Task: estimate the one-shot HSE06 on r2SCAN+rVV10 orbitals and geometries result for a polar o-phase (Pca21) Hf₀.₅Zr₀.₅O₂ (010) film with 6 layers of metal ions and vacuum on both sides (P ∥ c, alternating Hf/Zr planes, 4 H₂O(ads)/27 Å² on each face) (remark: not checked against measurements).
Answer: energy with respect to the bulk monoclinic (P21/c) phase and isolated H₂O at 0 K -115.3 meV per cation

Q: What does LDA on r2SCAN+rVV10 geometries give for a free-standing (101) film of 8 cation layers cut from tetragonal (P42/nmc) HfO2 (indexed on a 3.6 × 3.6 × 5.2 Å cell, with 4 H2O taken up on each face per 45 Å² cell) (remark: not checked against measurements; it may have no barrier to the lower form; only metastable)?
A: The energy with respect to the bulk monoclinic (P21/c) phase and isolated H₂O at 0 K is -1.6 meV per cation.